Simulation summary

| compound | case | method | remark | result |
|---|---|---|---|---|
| threefold-coordinated Si atom (O_3≡Si•) near the interface of SiO2 on Si(001) (model 2) | 2.6 Å into the amorphous SiO2 from interface 1, total charge 0, reaction: Si-H + H′2 → Si-H′ + HH′ | r2SCAN+rVV10 | one path at one site in one model; the same calculation in HSE06 missed its lab check | relative energy of the initial configuration (zero: neutral passivated defect alone + gaseous H2) -0.12 eV; E(TS) w.r.t. isolated passivated site (q = 0) + gas-phase H2 2.61 eV; energy of the final state with respect to the neutral passivated site alone and a free H2 molecule -0.10 eV |
| non-bridging O bonded to one Hf near the a-HfO2/1L WSe2 interface | 1.2 Å into the amorphous HfO2 from interface 1, total charge 0, reaction: O-H + H′2 → O-H′ + HH′ | HISS | one path at one site in one model; not checked against measurements | relative energy of the initial configuration (zero: neutral passivated defect alone + gaseous H2) 0.00 eV; energy of the final state with respect to the neutral passivated site alone and a free H2 molecule 0.00 eV |
| three-Ga-backed N dangling-bond trap near Si3N4 on polar-face GaN | 0.8 Å into the GaN from interface 2, the N face, (000-1), of GaN against Si3N4, total charge 0, reaction: N-H + H′2 → N-H′ + HH′ | HSE06 | one path at one site in one model; an end point may not be fully relaxed; the path dips below its start; not checked against measurements | relative energy of the initial configuration (zero: neutral passivated defect alone + gaseous H2) 0.43 eV |
| near-interface Si dangling bond with two C and one N back-bonds at nitrided SiO2 on 4H-SiC(11-20) | 0.6 Å into the 4H-SiC from interface 1, total charge 0, reaction: Si-H + H′2 → Si-H′ + HH′ | HISS | one path at one site in one model; an end point may not be fully relaxed; the path dips below its start; the same calculation in HSE06 missed its lab check | relative energy of the initial configuration (zero: neutral passivated defect alone + gaseous H2) 0.45 eV |
| N(Si)2(Al) dangling-bond defect near the interfaces of Si3N4 with the polar faces of Al0.25Ga0.75N | 1.2 Å into the amorphous Si3N4 from interface 1, the metal face, (0001), of Al0.25Ga0.75N against Si3N4, total charge 0, reaction: N-H + H′2 → N-H′ + HH′ | RPBE | one path at one site in one model; an end point may not be fully relaxed; not checked against measurements | relative energy of the initial configuration (zero: neutral passivated defect alone + gaseous H2) 1.54 eV |
| N(Si)2 dangling-bond defect near the Si(001)/Si4O5N2 interface | 4.6 Å into the amorphous Si4O5N2 from interface 2, total charge 0, reaction: N-H + H′2 → N-H′ + HH′ | r2SCAN+rVV10 | one path at one site in one model; the reactants have a lower arrangement; not checked against measurements | relative energy of the initial configuration (zero: neutral passivated defect alone + gaseous H2) -0.04 eV |